DFT results

With PET-MAD-S 1.6+D3(BJ) (machine-learned potential), we obtain for RuO4 (I-42m, tetragonal) (pressurized to 6 GPa) (remark: without LO-TO splitting) a highest phonon wavenumber at q = 0 (without LO–TO splitting) of 960 cm^-1.

With PBEsol, we obtain for Sr3Mg2Cu2As4 (P-3m1) a formation energy per atom of -0.9 eV/atom.

Calculations on Ba3SrAg4Te6 (Cm, monoclinic) with PBEsol yield a formation energy per atom of -1.0 eV/atom.

Calculations on Cu2InMnSe4 (I-42m, tetragonal) with HSE12 yield a magnetic moment per atom of 0.5 μ_B/atom.